Crystal, Symmetry, Case, Functional, Remark, Result
nickel monoaluminide (NiAl), No. 221, "one Br atom captured by the Ni monovacancy, Br next to 8 Al and 6 Ni", r²SCAN, -, q_Bader(Br) -1.21 e; Bader atomic volume of bromine 20.2 Å³
clean (-111) surface of monoclinic HfO2, -, "ordered monolayer of the thiol C6HF5S (R-SH → RS* + H*, R = pentafluorophenyl, H* on a surface anion)", r2SCAN+rVV10 on rev-vdW-DF2 geometries, this kind of calculation missed its lab check, "energetically most favourable coverage on a per-molecule basis, of 2.29 and 3.44 2.29 molecules/nm²"
A-lanthanum sesquioxide, -, "oxygen vacancy (V_O), charge -2, spin 1, on the O site with 4 La at a mean 2.39 Å, about C3v symmetry", HSE, -, total net spin on lanthanum atoms 1.20 electrons; total net spin on oxygen atoms 0.81 electrons
TaSi2, P6222, -, r²SCAN, not checked against measurements, "area-normalised bulk conductance in the ballistic limit ([11-20] direction, 300 K) 0.373 ×10¹⁵ S/m²"